Simulation summary

diamond NV⁻ (back-site Ge) at strain ε = (−1.4, +0.6, −1)% was studied in r2SCAN energies of spin-polarised determinants, where its ΔE_ST (singlet minus triplet) equals 0.21 eV.
the NV⁻ center in 3C-SiC with one side and two back Sn atoms under (+1.3, +1.3, 0)% strain was studied in r2SCAN energies of spin-polarised determinants, where its ΔE_ST (singlet minus triplet) equals 0.11 eV.